a-Ta2O5 with an OH site density of 4.7 sites/nm², reaction O-H* + RuCp2 → O-Ru(C5H5)* + CpH (RuCp2 = bis(cyclopentadienyl)ruthenium), 1.27 nm² supercell, gas pressure 10 Pa | transition-state theory on r²SCAN+rVV10 (remark: not checked against measurements; one patch of a glass that a learned potential made; the slab has a lower form) | Arrhenius activation energy of desorption of the gaseous product (250 °C): 1.28 eV | log10 of the prefactor of desorption of the gaseous product in s⁻¹ (250 °C): 18.2 | log10 of the rate constant of desorption of the gaseous product in s⁻¹ (250 °C): 5.8
wurtzite-structure GaN with 8.33% of its cation sites occupied by Y, (0001) film, in-plane biaxial strain -2%, a single quasi-random Ga44Y4N48 configuration | r²SCAN+rVV10 | effective coordination number of Ga: 4.0 | mean bond length of Ga: 1.934 Å | effective coordination number of Y: 4.0 | mean bond length of Y: 2.179 Å | effective coordination number of N: 3.9 | mean bond length of N: 1.943 Å
cubic Y2O3 in Ia-3, C on O's site, in the growth that favours it most, with chemical potentials relative to the elements of -0.22 eV for C and -5.88 eV for O | r²SCAN with HSE06 band edges (remark: not checked against measurements) | formation energy with Fermi level at valence band top (charge +3): -4.82 eV | formation energy with Fermi level at valence band top (charge +2): -2.40 eV | formation energy with Fermi level at valence band top (charge +1): 0.68 eV | formation energy with Fermi level at valence band top (charge 0): 3.54 eV | formation energy with Fermi level at valence band top (charge -1): 6.96 eV | formation energy with Fermi level at valence band top (charge -2): 11.16 eV
SnO2 (P42/mnm) with Si on 6.25% of the Sn sites (1.7×10²¹ cm⁻³), periodic array of neutral dopants, at the undoped r2SCAN lattice, no spin-orbit coupling | DFT-r2SCAN (remark: not checked against measurements) | shift of the valence band edge on doping (aligned at the host's cores): 0.190 eV | spectral weight kept by the valence band edge: 87 % | share of the valence band edge on Si: 0.0 % | shift of the conduction band edge on doping (aligned at the host's cores): -0.066 eV | spectral weight kept by the conduction band edge: 99 % | share of the conduction band edge on Si: 2.2 %
acetic acid-assisted cleavage of the Si-Si bond in the Si model cluster Si(OH)3-SiH3 by HF in water, associative reaction path, 1 M etchant as a preformed complex, 3 added explicit waters | ωB97M-V/C-PCM//B3LYP-D4 (remark: this method missed its lab check) | Gibbs energy barrier at 25 °C (largest rise from the reactants or any minimum reached first): 78.5 kJ/mol | log10 of the Eyring rate per bond in s⁻¹ (25 °C, 1 mol/L of preassociated etchant): -1.0
4H-SiC, Si-site Mg (Mg_Si), 4H polytype, charge 0, spin 1, on the quasi-cubic site of Si, about Cs symmetry, nucleus: C with 3 Si at 1.84 to 1.85 Å and 1 Mg at 2.11 Å, 3.47 Å from the atom with the most spin, mean of 2 alike | r²SCAN on HSE06 geometries | net spin on the atom (in its Voronoi cell): 0.347 electrons
orthorhombic PdSi in Pnma, stoichiometric composition | PBEsol + transition-state theory with r²SCAN vibrations (remark: the same calculation in r2SCAN missed its lab check on diffusion in compounds; a lower path may exist) | Arrhenius activation energy at 300 °C of the net-transport (not tracer) diffusivity of Si (along c): 2.21 eV | log10 of the net-transport (not tracer) diffusivity of Si in cm²/s at 100 °C (along c): -31.0 | log10 of the net-transport (not tracer) diffusivity of Si in cm²/s at 300 °C (along c): -20.6 | log10 of the net-transport (not tracer) diffusivity of Si in cm²/s at 400 °C (along c): -17.7
surface reaction Si3H8(ad) → SiH3SiH2SiH2(ad) + H(ad) on the Si termination of tetragonal MoSi2(112) in the presence of preadsorbed Si (16.9 atoms per nm²), 1.24 nm² surface supercell | RPBE//rev-vdW-DF2 (remark: the surface itself rearranges; the layer rearranges into a lower form than its reference; the layer has a lower arrangement that the search missed; counts from the reactant's rearranged layer) | reverse activation barrier from the separately adsorbed products: 1.91 eV
Ti(CH2)* on Si-terminated C54-TiSi2(111) | RPBE//rev-vdW-DF2 (remark: the same calculation in rev-vdW-DF2 missed its lab check) | formation energy (against Ti(s), CH4(g) and H2(g)): 0.83 eV
interstitial O in amorphous In-Ga-O with an In/Ga atomic ratio of 1/1, peroxide dumbbell when relaxed at charge 0, O–Ga 2.00 Å and O–In 2.16 Å at one end, O–In 2.22/2.34/2.53 Å at the other, ε_F at CBM, vs. ½O2 | HISS (remark: a learned potential made the glass; not checked against measurements, and a related check on crystals missed; one site in one model) | formation energy (charge 0): 1.19 eV | formation energy (charge -2): -1.78 eV
a-InGaZnO4 (low density, 4.75 g/cc), Zn atom (bonded to 4 O; 3.41 Å from the defect) at an O vacancy (charge 0; the missing O was bonded to 2 In and 1 Ga; nearest metals Ga at 1.9 Å, In at 1.9 Å, In at 2.4 Å, Zn at 3.3 Å and Zn at 3.4 Å) | DFT-r2SCAN (remark: not checked against measurements; a learned potential made the glass; the structure isn't a minimum in HSE06; with the core hole its sign may differ) | initial-state Zn 1s binding-energy shift (relative to its element's mean in the defect-free film): -0.25 eV | initial-state Zn 1s binding-energy shift (relative to the same atom without the defect): -0.02 eV
Al-doped 4H-SiC (P6₃mc, 3.0×10²¹ cm⁻³, 6.25% of C sites substituted), neutral dopant in a periodic supercell, hexagonal site with 4 Si neighbors, undoped r2SCAN lattice parameters, 3m site symmetry, without SOC | DFT-r2SCAN (remark: not checked against measurements; another form is close in energy, and other methods may prefer it) | theoretical mean energy of the lowest minority-spin impurity band in the gap (above the valence band edge): 0.49 eV | theoretical bottom of the lowest minority-spin impurity band in the gap (above the valence band edge): -0.18 eV | theoretical top of the lowest minority-spin impurity band in the gap (above the valence band edge): 1.07 eV | filling of the lowest minority-spin impurity band in the gap: 100 % | share on Al of the lowest minority-spin impurity band in the gap: 20 % | share on Al's neighbors of the lowest minority-spin impurity band in the gap: 35 %
zinc blende GaAs in F-43m, F interstitial (F_i), charge state -1, free-carrier scattering neglected, defect concentration 1 × 10²⁰ cm⁻³, T = 300 K, RTA | PBEsol (partly with r²SCAN force constants) + T-matrix and Boltzmann transport (remark: the same calculation in r2SCAN missed its lab check on dopants that give free carriers; the defect's scattering is probably a little low) | phonon frequency (below which 50% of the heat is carried): 1.6 THz | phonon mean free path (below which 50% of the heat is carried): 110 nm
reaction HfF(NH3)(g) → HfF(g) + NH3(g) | CCSD(T)//ωB97X-D3(BJ) (remark: not checked against measurements) | bond dissociation energy at 0 K: 0.86 eV
Si(100)-(2×1), with one H on each dimer atom, S atom (in F2S; bonded to 2 F, and to 2 Si of the surface) of reacted SF4 (split into F2S (on Si) and 2 × F (on Si)), coverage 0.85 per nm² | PBEsol ΔSCF on r²SCAN+rVV10 geometries (remark: its lab check passed, but had no case like this; other products may be lower; less sure, as electrons probably drifted into a level that the hole pulls down) | core-level S 2p3/2 binding energy (from the vacuum level of the adsorbate-free surface, calibrated to one measured line): 168.91 eV
a Si dangling bond (backed by three N) near the interface of Si3N4 on the polar faces of Al0.25Ga0.75N, 5.1 Å into the amorphous Si3N4 from interface 2, the N face, (000-1), of Al0.25Ga0.75N against Si3N4, total charge +1, reaction: Si-H + H on an anion → bare Si + H2 | r²SCAN + transition-state theory with a kT/h prefactor (remark: one path at one site in one model; the H2 is bound to the site; the reactants have a lower arrangement; not checked against measurements) | log10 of the zero-point-corrected forward rate per second (at 125 °C): -8.1 | log10 of the zero-point-corrected forward rate per second (at 400 °C): 0.7
amorphous multicomponent oxide with In, Ga and Zn cations in a mole ratio of 5:1:6, O atom (neighbours In at 2.05 Å (which has 5 O), In at 2.15 Å (5 O), In at 2.31 Å (6 O), In at 2.54 Å (6 O); 2.59 Å from the defect) at an O vacancy (charge +2; the missing O was bonded to 3 In and 1 Zn; nearest metals In at 2.4 Å, In at 2.5 Å, Zn at 2.7 Å, In at 2.9 Å and Zn at 3.1 Å) | LAK on r²SCAN geometries (remark: such values missed their lab check; a learned potential made the glass; the sign means little, as η is near 1) | quadrupole coupling C_Q of ¹⁷O: 3.48 MHz | field-gradient asymmetry η: 0.97
monoclinic ZrO2 in P2_1/c, O-site N (N_O), ground-state structure at each charge state q | DFT-HSE06 (remark: the supercell may bias an open shell's anisotropy; its two charges lie on unlike sites or axes; not checked against measurements) | transition level above the valence band top at a hydrostatic volume change of -1.5% (+2/-1): 1.832 eV | transition level above the valence band top at a hydrostatic volume change of +1.5% (+2/-1): 1.851 eV | transition level above the valence band top at -2% biaxial strain in the (001) plane (+2/-1): 1.928 eV | transition level above the valence band top at +2% biaxial strain in the (001) plane (+2/-1): 1.825 eV | transition level above the valence band top at -1% strain under uniaxial stress along [100] (+2/-1): 1.857 eV | transition level above the valence band top at +1% strain under uniaxial stress along [100] (+2/-1): 1.816 eV
second transition state for HF-assisted hydrolysis of the Si–O bond in the SiO2 cluster model Si(OH)F2-OSiH3 in aqueous solution, 3 further explicit waters, etchant at 1 mol/L, associative path; at this point: 3 H transfers | B3LYP-D4/C-PCM | Si-O distance (bond to the leaving group): 1.649 Å | magnitude of the imaginary frequency: 492 cm-1
*CH3NH → *CH3 + *NH on the Al-terminated (100) facet of RuAl | rev-vdW-DF2 | C-N distance in the transition state (breaking bond): 2.26 Å | magnitude of the transition state's imaginary frequency (rigid slab): 443 cm-1 | net Bader charge on the adsorbate in the transition state: -1.42 e | zero-point correction to the forward barrier: -0.18 eV
gaseous tBu, name: tert-butyl radical | B2GP-PLYP-D3(BJ)//ωB97X-D3(BJ) (remark: not checked against measurements) | vertical ionization energy: 7.11 eV
CO adsorbed on Mo(321) | optB88-vdW//rev-vdW-DF2 (remark: the same calculation in rev-vdW-DF2 missed its lab check) | adsorption energy (negative if bound): -2.12 eV | formation energy (against CH4(g), H2O(g) and H2(g)): 0.51 eV
BaSnO3 (perovskite), (111) film at 0% biaxial strain, space group Pm-3m | r²SCAN+rVV10 (remark: not checked against measurements) | strain energy relative to the stress-free cell: 0.0 meV per formula unit | mean in-plane stress (positive if tensile): 0.0 GPa
a Si dangling bond (backed by three O) near the interface of SiO2 on Si(001) (model 3), 3.6 Å into the amorphous SiO2 from interface 2, total charge 0, reaction: Si-H + HF → Si-F + H2 | HISS + transition-state theory with a kT/h prefactor (remark: one path at one site in one model; more than one step, with one saddle converged; not checked against measurements) | log10 of the zero-point-corrected forward rate per second (at 125 °C): -9.0 | log10 of the zero-point-corrected forward rate per second (at 400 °C): 0.2 | log10 of the zero-point-corrected reverse rate per second (at 125 °C): -22.7 | log10 of the zero-point-corrected reverse rate per second (at 400 °C): -7.9
amorphous multicomponent oxide with In, Ga and Zn cations in a mole ratio of 4:1:1, O atom (bonded to 3 In and 1 Zn; 3.61 Å from the defect) at interstitial H (charge +1; as a hydroxyl; nearest metals Zn at 2.4 Å, In at 2.5 Å, In at 2.6 Å, In at 2.7 Å and In at 2.7 Å) | HSE06 on r²SCAN geometries (remark: such values missed their lab check; a learned potential made the glass) | quadrupole coupling C_Q of ¹⁷O: -3.14 MHz
Σ77 (645)[11-2] symmetric tilt grain boundary in fcc Ir | DFT-r2SCAN (remark: this method missed its lab check) | grain boundary energy: 1.589 J/m² | excess volume per area: 0.28 Å
gas-phase reaction Hf(NMe2)(OMe)3 → HfH(OMe)3 + MeN=CH2 | PBE0-D3(BJ) (remark: not checked against measurements) | reaction enthalpy at 298 K: 192.2 kJ/mol | reaction entropy at 298 K and 1 bar: 147 J/(mol K)
rocksalt MgO/BeO (111) superlattice, 4:2 cation layers per repeat, no external stress | DFT (LDA) (remark: not checked against measurements; the rock-salt cell is partly reconstructed) | energy relative to 0.667 rock-salt MgO + 0.333 wurtzite BeO: 242.4 meV per formula unit
TaI4 + CH3I abstraction channel of the gas-phase TaI5 + CH3 reaction | transition-state theory with Eckart tunneling on PBE0-D3(BJ)//ωB97X-D3(BJ) (remark: not checked against measurements; strong spin-orbit coupling is left out) | log10 of the rate constant in cm³ molecule⁻¹ s⁻¹ (100 °C, high-pressure limit): -12.3 | log10 of the rate constant in cm³ molecule⁻¹ s⁻¹ (200 °C, high-pressure limit): -12.3 | log10 of the rate constant in cm³ molecule⁻¹ s⁻¹ (300 °C, high-pressure limit): -12.3 | log10 of the rate constant in cm³ molecule⁻¹ s⁻¹ (400 °C, high-pressure limit): -12.3
a shorted capacitor of wurtzite Al0.67Sc0.33N (0001) on Ti-ended TiN(111) and under Ru(0001), 8 cation planes thick, ordered alloy with zigzag chains of the rarer cation, rock-salt TiN and hcp Ru strained to fit the film, abrupt single-domain model, polarized away from the top interface | r²SCAN+rVV10 (remark: not checked against measurements; the bottom electrode is strained by up to 5.6%) | out-of-plane polarization in the film's middle as a share of the bulk's: 101 %
gaseous RhO(OH)⁺, doublet, cation of: hydroxooxorhodium | ωB97X-D3(BJ) | zero-point energy: 0.428 eV
amorphous Al2O3 on amorphous InGa3Zn2O8, O atom (bonded to 3 Al at 1.75 to 1.96 Å; 2.3 Å from the defect's centre; 5.4 Å into the amorphous Al2O3 from the interface) at an O vacancy (charge +2; 5.2 Å into the amorphous Al2O3 from the interface) in a stack | PBEsol ΔSCF on HSE06 geometries (remark: atoms' shifts narrowly missed their lab check; one small model of the interface) | core-level O 1s binding-energy shift (relative to the same atom without the defect): 0.86 eV | initial-state part of the O 1s shift (relative to the same atom without the defect): 0.97 eV | final-state (screening) part of the O 1s shift (relative to the same atom without the defect): -0.11 eV